formula & symmetry & case & functional & remark & result \\
\hline
Mg$_{2}$AgInS$_{4}$ & I$\bar{4}$2m, No. 121 & bismuth substitutional on sulfur, 12.5% Bi & HSE06 hybrid DFT & doubtful: a hybrid seldom loses a moment, so this one has probably kept a false state from its start & theoretical widest gap near the Fermi level 0.883 eV; theoretical gap between filled and empty levels 0.000 eV; net spin moment of the cell 0.000 μB; largest spin moment on one atom 0.000 μB \\
AgC$_{2}$N$_{3}$ & Pnma, No. 62 & - & PBE0 & - & theoretical widest gap near the Fermi level 5.608 eV; theoretical gap between filled and empty levels 5.608 eV \\
Rb2TaSCl5 & I4mm & Sb substituting for S, 1 in 4 & HSE06+SOC & - & theoretical widest gap near the Fermi level 1.144 eV; theoretical gap between filled and empty levels 1.060 eV; net spin moment of the cell 1 μB; largest spin moment on one atom 0.523 μB; largest orbital moment on one atom, in size 0.285 μB \\
BaSiO3 & P212121 & Lu substituting for Ba, 25% Lu & OFR2 & - & theoretical widest gap near the Fermi level 3.412 eV; theoretical gap between filled and empty levels 0.000 eV \\
HCuOF & P2$_{1}$/c, No. 14 & - & TM & doubtful & theoretical widest gap near the Fermi level 1.591 eV \\
In$_{2}$Si$_{2}$O$_{7}$ & C2/m, No. 12 & bismuth substitutional on indium, 1 in 6 & HSEsol & - & theoretical widest gap near the Fermi level 4.349 eV; theoretical gap between filled and empty levels 4.349 eV \\
FrLiZnPo2 & I-4m2 & - & HSE06 hybrid DFT & - & theoretical widest gap near the Fermi level 1.262 eV; theoretical gap between filled and empty levels 1.262 eV \\
Al$_{5}$P$_{4}$Sb & R3m, No. 160 & arsenic substitutional on phosphorus (site 1 of 4), 1 in 12 & HSE06 hybrid DFT & - & theoretical widest gap near the Fermi level 0.597 eV; theoretical gap between filled and empty levels 0.597 eV \\